Computed values

At the DFT (PBE) level, a neutral Al vacancy defect (Vac<sub>Al</sub>) in AlAsCo<sub>2</sub>La<sub>2</sub> in P4mm, #99 (cell size N<sub>atoms</sub> = 24) shows an average DOS within approximately ±0.4 eV of the Fermi level of 0.939 states/eV per atom, a spin polarization near E<sub>F</sub> of 4.23 %, a total magnetization of the cell of 2.98 μ_B and a maximum atom-resolved spin moment of 0.510 μ_B.
At the DFT (PBE) level, the (11-20) facet of CrMnTe<sub>2</sub> in R3m, #160 (t<sub>film</sub> = 6.6 Å) shows an average distance from each atom to its closest neighbor of 2.656 angstrom, a film thickness t from the outermost nuclear positions of 5.002 angstrom and a minimum nearest-neighbour distance of 2.633 angstrom.
According to DFT (PBEsol), the (001) surface of B20 CoGe in P213 (4.6 Å film) (remark: doubtful: it includes the strain energy of another functional's geometry) has a surface energy per unit area of 1.55 J/m2.
At the PW91 level, the (001) facet of As<sub>2</sub>Cu<sub>3</sub>Pd in P-4m2, #115 (t<sub>film</sub> = 5.9 Å) shows a work function φ of 4.71 eV.
At the DFT (PBE) level, the (010) facet of O<sub>4</sub>TaW in Cmmm, #65 (t<sub>film</sub> = 14.2 Å) shows a work function φ of 4.94 eV.
According to DFT (PBE), the (11-20) facet of As<sub>3</sub>BGaIn in P3m1, #156 (t<sub>film</sub> = 3.9 Å) has a surface energy per unit area of 0.20 J/m2.
At the DFT (LDA) level, a thin (100)-oriented layer of nickel monosilicide (ca. 8 Å thick, outermost silicon exchanged for aluminum) shows a work function φ of 4.18 eV.
At the DFT (r2SCAN) level, Mg<sub>2</sub>O<sub>10</sub>SnTi<sub>3</sub> in Cm, #8 (remark: doubtful: it includes the strain energy of another functional's geometry) shows a ΔH<sub>f</sub> of -2.99 eV per atom.
According to DFT (PBE), ordered Sc<sub>3</sub>Ga<sub>0.5</sub>Al<sub>1.5</sub>BN<sub>6</sub> in P31m, #157 has a CBM effective mass of 0.46 m₀.
According to DFT (LDA), ordered CsPbCl<sub>1.5</sub>I<sub>1.5</sub> in Pmmm, #47 has a ΔH<sub>f</sub> of -1.45 eV per atom.
According to DFT (PBE), GaAl5P5As in Cm has an incompressibility of 79 GPa.
According to DFT (PBEsol), substitutional Al on the Sn site (Al<sub>Sn</sub>) (next to 6 Se) in a sheet of ordered SnSe<sub>1.5</sub>S<sub>0.5</sub> (1 in every 12 substituted) has a maximum atom-resolved spin moment of 0.058 μ_B.